Simulation summary

Compound; Symmetry; Case; Method; Remark; Result
cinnabar (mercury sulfide); P3_221; -; revPBE0; doubtful: it includes the strain energy of another functional's geometry; energy relative to the zinc blende structure 23.33 meV/atom
Al4N3As; Pmm2; -; DFT-PBEsol; without LO-TO splitting; highest zone-center phonon 685 cm-1
Zr2MoAu; Fm-3m; -; DFT-PBEsol; -; volume 18.5 Å³/atom
Rb3TlCl4; I4/mmm; -; DFT-r2SCAN; -; hole mass (harmonic mean over directions) 0.704 m_e
HfZrMo2Ge2; I4mm; -; DFT (LDA); -; calculated band gap 0.00 eV
Zr2P2TeSe; Imm2; -; BEEF-vdW; -; lowest optical phonon at the zone centre (negative if imaginary) 106.2 cm⁻¹
ScAgIn; Pm; -; DFT-r2SCAN; -; density of states within about 0.4 eV of the Fermi level 0.659 states/eV per atom
BaSrCa2Li; P4/mmm; -; rMS-RPBEl; -; volume 50.8 Å³/atom
Ag6As2O6SeS; R3; -; DFT-HSE06; -; calculated band gap 1.57 eV
CaPtLi2; P4/mmm; -; DFT-r2SCAN; without LO-TO splitting; highest zone-center phonon 400 cm-1
Zn2SSe; P3m1; biaxially strained by +1% in the (0001) plane; TASK; -; calculated band gap 3.13 eV
AlBN2; P-4m2; biaxially strained by +0.75% in the (110) plane; DFT-r2SCAN; -; calculated band gap 3.62 eV
CsTlCu2Br3Cl; P1; -; DD-RSH-CAM+SOC; -; calculated smallest direct gap 5.071 eV
MgRh5; R32; at 3 GPa; DFT-PBEsol; -; volume 13.7 Å³/atom
TaPd3; Pmmn; -; DFT-r2SCAN; without LO-TO splitting; highest zone-center phonon 225 cm-1
ScNiF6; R-3; at 1.5 GPa; DFT-r2SCAN; -; magnetic moment 0.38 μB/atom
CoPt7; I4/mmm; -; DFT-HSE06; -; volume 14.9 Å³/atom
RuCu2; Immm; -; MACE-MPA-0 (machine-learned potential); -; bulk modulus 193 GPa
K2AuBr3Cl; Amm2; -; N12; -; volume 33.8 Å³/atom
NiPd; R-3m; on the lattice of NiCu; DFT-r2SCAN; -; "density of states within about 0.2 eV of the Fermi level 1.005 states/eV per atom; mean Fermi velocity 3.736 10⁵ m/s; spin polarisation near the Fermi level -64.78 %; largest spin moment on one atom 0.852 μB"
CsScSe2; P-3m1; -; PET-OMAD-S (machine-learned potential); -; lowest optical phonon at the zone centre (negative if imaginary) 52.30 cm⁻¹
Ba8Sb3P; Amm2; -; DFT-r2SCAN; doubtful: the cell and its end members may not have kept one structure; energy of mixing from Ba2Sb and Ba2P in the I4/mmm structure 14.65 meV/atom
SrPdGa3; I4mm; -; r2SCAN+rVV10; -; calculated band gap 0.00 eV
antimony phosphate; Cmcm; -; DD-r2SCANH; -; calculated smallest direct gap 6.455 eV